{"compound": "AgCrTe2", "space_group": "R-3m", "system": "(10-10) surface, 3.4 Å film", "method": "r²SCAN+SOC", "work function [eV]": 5.15}
{"compound": "Zr2B", "space_group": "R3m", "system": "(11-20) surface, 9.5 Å film", "method": "GGA-PBEsol", "remark": "doubtful: the cells may differ in a second way, such as a distortion that only some of them made, so their differences needn't come from the stated change", "work function [eV]": 3.33}